Simulation summary

r2SCAN meta-GGA gives AlAs2Ga2P (space group I-4m2) a min. optical phonon freq. at Γ (imag. as negative) of 87.25 cm-1, an average lattice thermal conductivity at room temperature of 45.36 W m⁻¹ K⁻¹, a phonon thermal conductivity perpendicular to the c-axis at room temperature of 50.48 W m⁻¹ K⁻¹ and an isotropic average of the lattice thermal conductivity tensor at room temperature in the absence of isotopic disorder of 46.61 W m⁻¹ K⁻¹.

DFT (PBEsol) gives Ti4SbN2S (space group P-6m2) a min. optical phonon freq. at Γ (imag. as negative) of 105.2 cm-1, a phonon-limited basal-plane resistivity at room temperature of 25.50 μΩ-cm, a phonon-limited electrical resistivity ρc at room temperature of 36.67 μΩ-cm, an electron-phonon coupling parameter of 0.447 and an electronic mean free path at room temperature of 4.761 nm.

PET-OMat-S (machine-learned potential) predicts that AgAu2CoIn2 (space group P-4m2) (remark: not the ground state) has a min. optical phonon freq. at Γ (imag. as negative) of 47.11 cm-1.

r²SCAN+rVV10 gives Pt2Se4Te2W (space group C2/m) a min. optical phonon freq. at Γ (imag. as negative) of -118.3 cm-1.

SevenNet-0 (machine-learned potential) predicts that AlIn2LaZn (space group I4mm) has a min. optical phonon freq. at Γ (imag. as negative) of 32.09 cm-1.

r2SCAN meta-GGA gives CsRhSe2 (space group R3m) a min. optical phonon freq. at Γ (imag. as negative) of 62.15 cm-1, an average lattice thermal conductivity at room temperature of 5.007 W m⁻¹ K⁻¹, a phonon thermal conductivity perpendicular to the c-axis at room temperature of 6.247 W m⁻¹ K⁻¹, a c-axis component of the lattice thermal conductivity tensor at room temperature of 2.526 W m⁻¹ K⁻¹ and an isotropic average of the lattice thermal conductivity tensor at room temperature in the absence of isotopic disorder of 5.075 W m⁻¹ K⁻¹.

r2SCAN meta-GGA predicts that As2B3Sb (space group I-4m2) (under 5 GPa pressure) has a min. optical phonon freq. at Γ (imag. as negative) of 139.8 cm-1, an average lattice thermal conductivity at room temperature of 343.1 W m⁻¹ K⁻¹, a phonon thermal conductivity perpendicular to the c-axis at room temperature of 416.4 W m⁻¹ K⁻¹ and an isotropic average of the lattice thermal conductivity tensor at room temperature in the absence of isotopic disorder of 421.7 W m⁻¹ K⁻¹.

r2SCAN meta-GGA predicts that MgCd5Te6 (space group C222) has a min. optical phonon freq. at Γ (imag. as negative) of 35.50 cm-1, a one-third of the trace of the high-frequency dielectric tensor of 6.957 and a n_avg (long-wavelength limit, mean over directions) of 2.638.